DFT results

r²SCAN+rVV10 run on zinc rhenium oxide ZnRe2O8 [P-3m1] finished: NN Re–O separation = 1.71 Å, NN Zn–O separation = 2.04 Å
r2SCAN meta-GGA run on SrCrO4 [I41/a] finished: NN Cr–O separation = 1.64 Å, NN Sr–O separation = 2.61 Å
r²SCAN+U run on strontium niobium vanadium oxide Sr2NbVO6 [I4/m] finished: NN Nb–O separation = 1.98 Å, NN V–O separation = 1.98 Å, NN Sr–O separation = 2.63 Å
r2SCAN meta-GGA run on Ca2TiSnSi2O10 [P-1] finished: NN Si–O separation = 1.63 Å, NN Ti–O separation = 1.85 Å, NN Sn–O separation = 1.97 Å, NN Ca–O separation = 2.25 Å
r2SCAN meta-GGA run on Cs2SrP2O7 [C2/c] finished: NN P–O separation = 1.52 Å, NN Sr–O separation = 2.49 Å, NN Cs–O separation = 3.04 Å
r2SCAN meta-GGA run on Ca3MoO6 [R-3] finished: NN Mo–O separation = 1.92 Å, NN Ca–O separation = 2.30 Å
r2SCAN meta-GGA run on NaY(SO4)2 [P2_1/m] finished: NN S–O separation = 1.45 Å, NN Y–O separation = 2.27 Å, NN Na–O separation = 2.29 Å
r2SCAN meta-GGA run on Ba3Lu4O9 [R32] finished: NN Lu–O separation = 2.16 Å, NN Ba–O separation = 2.70 Å
r2SCAN meta-GGA run on Cu2Al3 [P-3m1] finished: NN Cu–Al separation = 2.45 Å
r2SCAN meta-GGA run on 8H-ZnS finished: NN Zn–S separation = 2.33 Å
r²SCAN+rVV10 run on Cs5As2Br12 [R-3m] finished: NN As–Br separation = 2.57 Å, NN Cs–Br separation = 3.55 Å
r²SCAN+U+rVV10 run on francium iron chloride FrFeCl3 [C2/c] finished: NN Fe–Cl separation = 2.45 Å, NN Fr–Cl separation = 3.64 Å
r2SCAN meta-GGA run on Sr2VO4Cl [Pbcm] finished: NN V–O separation = 1.71 Å, NN Sr–O separation = 2.53 Å, NN Sr–Cl separation = 2.97 Å
r²SCAN+U run on potassium iron fluoride K4Fe3F12 [C2/m] finished: NN Fe–F separation = 1.88 Å, NN K–F separation = 2.66 Å
r²SCAN+rVV10 run on barium strontium magnesium sulfide BaSrMgS3 [Pnma] finished: NN Mg–S separation = 2.40 Å, NN Sr–S separation = 3.08 Å, NN Ba–S separation = 3.11 Å
r²SCAN+rVV10 run on calcium indium bromide CaInBr3 [Cmcm] finished: NN Ca–Br separation = 2.86 Å, NN In–Br separation = 3.19 Å